{"compound": "clean ruthenium (0001) surface", "system": "reaction RuO4 → RuO3* + O* at a full inhibitor layer of butyltrihydroxysilane (bound by Si(nBu)(OH)3 → SiC4H11O3* + ½ H2; 5.1 per nm²), 1.57 nm² cell, gas at 10 Pa", "method": "transition-state theory on optB88-vdW//r²SCAN+rVV10", "remark": "not checked against measurements; from a constrained structure, not a true saddle; with estimated vibrations", "log10 of the reaction probability per surface collision at 250 °C": 0.0}
{"compound": "amorphous SiO₂ with 4.1×10¹⁴ OH/cm²", "system": "reaction AlH3(NMe3) → AlH3* + NMe3 (AlH3(NMe3) = trihydrido(trimethylamine)aluminium), 1.45 nm² cell, gas at 10 Pa", "method": "transition-state theory on HSE06-D3(BJ)//r²SCAN+rVV10", "remark": "r2SCAN+rVV10 missed its lab check on sticking probabilities; one patch of a glass that a learned potential made; the saddle may be that of another motion; the slab has a lower form", "log10 of the surface reaction rate constant relative to the adsorbed state, k in s⁻¹, T = 250 °C": 4.8}
{"compound": "clean TiN(100) surface", "system": "reaction Ru(EtCp)(NC4H4) → Ru(NC4H4)* + EtCp* (Ru(EtCp)(NC4H4) = (ethylcyclopentadienyl)(pyrrolyl)ruthenium), 1.16 nm² cell", "method": "r²SCAN+rVV10", "remark": "this method missed its lab check on barriers; a lower, reacted state exists; crowded by its periodic images", "activation barrier from the adsorbed state [eV]": 1.66}
{"compound": "amorphous HfO2 with 6.7 OH per nm²", "system": "reaction [C6H6N]* + GaMe3 → Me* + [C6H6N]GaMe2 (GaMe3 = trimethylgallium) at a full inhibitor layer of aniline (bound by aniline + OH* → C6H6N* + H2O; 4.2 per nm²), less one molecule per cell,, 1.19 nm² cell", "method": "r²SCAN+rVV10", "remark": "not checked against measurements; one patch of a glass that a learned potential made", "E(separated products) − E(separated reactants) [eV]": 0.95}
{"compound": "clean tungsten (110) surface", "system": "reaction Hf(NMe2)4 → Hf(NMe2)3* + NMe2* (Hf(NMe2)4 = tetrakis(dimethylamido)hafnium) at a full inhibitor layer of (tert-butyl)(dimethylamino)dimethylsilane (bound by SiMe2(tBu)(NMe2) → SiC8H20N* + ½ H2; 2.0 per nm²), 1.48 nm² cell, gas at 10 Pa", "method": "transition-state theory on r²SCAN+rVV10", "remark": "not checked against measurements; a higher saddle may lie on the way; the inhibitors move aside, over an unknown barrier; with estimated vibrations", "log10 of the prefactor of the reaction from the adsorbed state in s⁻¹ at 250 °C": 8.2, "log10 of the surface reaction rate constant relative to the adsorbed state, k in s⁻¹, T = 250 °C": -21.8}
{"compound": "clean copper (111) surface", "system": "bis(ethylcyclopentadienyl)ruthenium adsorbed on a full inhibitor layer of butyltrihydroxysilane (bound by Si(nBu)(OH)3 → SiC4H11O3* + ½ H2; 5.4 per nm²), less one molecule per cell,, 1.48 nm² cell", "method": "transition-state theory on r²SCAN+rVV10", "remark": "not checked against measurements; the reference layer relaxed to a lower form; with estimated vibrations", "log10 of the first-order rate constant for molecular desorption in s⁻¹ at 150 °C": 12.9}